Formula & System & Functional & Remark & Electron energy at which the ionization cross section peaks [eV] \\
\hline
gaseous As(OH) & name: hydroxoarsenic & binary-encounter-Bethe (BEB) theory on G0W0 levels//ωB97X-D3(BJ) & not checked against measurements & 68 \\
gaseous Ge(NH2)3 & name: triamidogermanium & binary-encounter-Bethe (BEB) theory on G0W0 levels//ωB97X-D3(BJ) & not checked against measurements & 71 \\
gaseous Bi(OH) & name: hydroxobismuth & binary-encounter-Bethe (BEB) theory on G0W0 levels//ωB97X-D3(BJ) & not checked against measurements & 61 \\
gaseous GaMe2(AsH3) & name: (arsine)dimethylgallium & binary-encounter-Bethe (BEB) theory on G0W0 levels//ωB97X-D3(BJ) & not checked against measurements & 64 \\
gaseous ZnCl2(py) & name: dichloro(pyridine)zinc & binary-encounter-Bethe (BEB) theory on G0W0 levels//ωB97X-D3(BJ) & not checked against measurements & 78 \\
gaseous MgCp2(OH2) & name: aquabis(cyclopentadienyl)magnesium & binary-encounter-Bethe (BEB) theory on Hartree-Fock orbitals with an ωB97M-V threshold & not checked against measurements & 71 \\
gaseous BCl2(O2CH) & name: dichloro(formato)borane & binary-encounter-Bethe (BEB) theory on G0W0 levels//ωB97X-D3(BJ) & not checked against measurements & 82 \\
gaseous Me2SO2 & name: dimethyl sulfone & binary-encounter-Bethe (BEB) theory on G0W0 levels//ωB97X-D3(BJ) & not checked against measurements & 84 \\
gaseous GeH2(thf) & name: dihydrido(tetrahydrofuran)germanium & binary-encounter-Bethe (BEB) theory on G0W0 levels//ωB97X-D3(BJ) & not checked against measurements & 68 \\
gaseous TeCl(OSiMe3) & name: chloro(trimethylsiloxo)tellurium & binary-encounter-Bethe (BEB) theory on Hartree-Fock orbitals with an ωB97M-V threshold & not checked against measurements & 70 \\
gaseous BeF & name: beryllium monofluoride & binary-encounter-Bethe (BEB) theory on G0W0 levels//ωB97X-D3(BJ) & not checked against measurements & 80 \\
gaseous InF(OH) & name: fluoro(hydroxo)indium & binary-encounter-Bethe (BEB) theory on G0W0 levels//ωB97X-D3(BJ) & not checked against measurements & 98 \\